With r²SCAN, we obtain for TaB3 (space group C2/m) a calculated density of 10.3 g/cm³.
With r²SCAN, we obtain for AcAsO4 (space group P21/c, #14) an occupation n_4p per As atom of 1.2, a DOS-weighted average of E − E_VBM over occupied As 4p states of -4.11 eV, an occupation n_2p per O atom of 4.9 and a DOS-weighted average of E − E_VBM over occupied O 2p states of -1.83 eV.
With r²SCAN, we obtain for RuRh2O6 (space group P42/mnm, #136) a calculated VBM–CBM gap of 0.00 eV.
Calculations on H6O2HfF6 (space group C2/c, #15) with r2SCAN+rVV10 yield a ΔH_f of -2.30 eV per atom.